[HSE06 on r2SCAN geometries] SiC [F-43m, cubic], Mg substituting for Si at an undissociated screw dislocation, Burgers vector 1/2⟨110⟩, line along ⟨110⟩, core structure: glide set, reconstructed with a double period, one defect per 12.3 Å of line (remark: not checked against measurements): (-1/-2) transition level above the bulk valence band maximum for the defect in bulk material = 1.29 eV
[r²SCAN] Si [Fd-3m, cubic], cobalt interstitial at the 90° Shockley partial, Burgers vector 1/6⟨112⟩, line along ⟨110⟩, glide plane (111), core structure: glide set, with the single-period reconstruction, one defect per 15.4 Å of line (remark: not checked against measurements): (+1/0) transition level above the bulk valence band maximum for the defect in bulk material = 0.55 eV
[r²SCAN] InP [F-43m, cubic], vacant P site at the perfect dislocation of pure screw character, Burgers vector 1/2⟨110⟩, line along ⟨110⟩, core structure: glide set, reconstructed with a double period, one defect per 16.7 Å of line (remark: not checked against measurements): charge transition level ε(+1/-1) at the dislocation core, relative to the bulk VBM = 0.63 eV, (+1/-1) transition level above the bulk valence band maximum for the defect in bulk material = 0.76 eV
[HSE06 on r2SCAN geometries] C [Fd-3m, cubic], sulfur replacing carbon at the Shockley partial of 90° character, Burgers vector 1/6⟨112⟩, line along ⟨110⟩, glide plane (111), core structure: glide set, with the double-period reconstruction, one defect per 10.1 Å of line (remark: not checked against measurements): (+1/0) transition level above the bulk valence band maximum for the defect in bulk material = 3.65 eV, (0/-1) transition level above the bulk valence band maximum for the defect in bulk material = 5.23 eV
[r²SCAN] GaN [P6_3mc, hexagonal], S replacing N at an edge-type threading dislocation with an a-type Burgers vector, Burgers vector 1/3⟨11-20⟩, line along [0001], glide plane (1-100), core structure: 8 ring, one defect per 10.4 Å of line (remark: not checked against measurements): charge transition level ε(+1/0) at the dislocation core, relative to the bulk VBM = 1.47 eV, charge transition level ε(0/-1) at the dislocation core, relative to the bulk VBM = 1.60 eV
[r²SCAN] GaP [F-43m, cubic], Ni_Ga at the Ga core of the perfect 60° dislocation, Burgers vector 1/2⟨110⟩, line along ⟨110⟩, glide plane (111), core structure: glide set, with a 5/7 ring and a single period, one defect per 15.4 Å of line (remark: not checked against measurements): charge transition level ε(0/-1) at the dislocation core, relative to the bulk VBM = 0.76 eV, charge transition level ε(-1/-2) at the dislocation core, relative to the bulk VBM = 0.93 eV, (0/-1) transition level above the bulk valence band maximum for the defect in bulk material = 0.47 eV, (-1/-2) transition level above the bulk valence band maximum for the defect in bulk material = 1.31 eV
[r²SCAN] GaAs [F-43m, cubic], Bi_As at the As core of the perfect 60° dislocation, Burgers vector 1/2⟨110⟩, line along ⟨110⟩, glide plane (111), core structure: glide set, with a 5/7 ring and a single period, one defect per 16.0 Å of line (remark: not checked against measurements): charge transition level ε(+2/0) at the dislocation core, relative to the bulk VBM = 0.22 eV